{"formula": "V12Fe5B2", "sg": "#65", "xc": "PBEsol", "calculated density [g/cm3]": 7.08, "energy above the lowest-energy combination of other phases [meV atom⁻¹]": 50, "D(E_F) [per eV per atom]": 0.86}